| Compound | Symmetry | Case | Theory | Remark | ΔE_f [eV] |
|---|---|---|---|---|---|
| monoclinic GaAl2N3 | C2/m | neutral vacancy on the nitrogen sublattice (site 1 of 4), 48-atom cell, from the pure elements | GGA-PBEsol | doubtful | 4.70 |
| monoclinic Hg2Zn2SeTe3 | Pm | neutral vacancy on the zinc sublattice (site 2 of 4), 32-atom cell, from the pure elements | r2SCAN+D4 | - | 2.16 |
| tetragonal VSiSb | P4/nmm | neutral silicon on the antimony site, 24-atom cell, from the pure elements | r²SCAN | - | 0.19 |
| TaSnPtS6 | - | neutral vacancy on the sulfur sublattice (next to 1 Ta) in a sheet, 27-atom cell, from the pure elements | rev-vdW-DF2 | doubtful: it includes the strain energy of another functional's geometry | 1.40 |
| monoclinic AuAgCuIn3 | C2/m | neutral gold on the silver site, 36-atom cell, from the pure elements | GGA-PBEsol | - | -0.30 |
| Sr2NiCu | R3m | neutral Ni vacancy, 28-atom cell, from the pure elements | HSE06 | doubtful: it includes the strain energy of another functional's geometry | 0.28 |
| tetragonal Ca2Pt4ZnSn3 | P-4m2 | neutral vacancy on the platinum sublattice (site 2 of 3), 30-atom cell, from the pure elements | r2SCAN+SOC | doubtful: it includes the strain energy of another functional's geometry | 0.61 |
| monoclinic Hg3Zn5Te8 | Cm | neutral vacancy on the zinc sublattice (site 1 of 4), 32-atom cell, from the pure elements | GGA-PBEsol | - | 1.91 |
| WMn2Pt9 | P4/mmm | neutral Mn vacancy, 24-atom cell, from the pure elements | r²SCAN | - | 2.77 |
| BaTeSe | Imm2 | neutral Ba vacancy (next to 3 Se and 4 Te), 36-atom cell, from the pure elements | PET-OMAD-S (machine-learned potential) | - | 4.70 |
| hexagonal Zr4InC2S | P-6m2 | neutral vacancy on the carbon sublattice, 32-atom cell, from the pure elements | MS0 | doubtful: it includes the strain energy of another functional's geometry | 3.20 |
| hexagonal Sc3SnN2 | P6_3/mmc | neutral scandium on the tin site, 36-atom cell, from the pure elements | r2SCAN+SOC | - | 1.81 |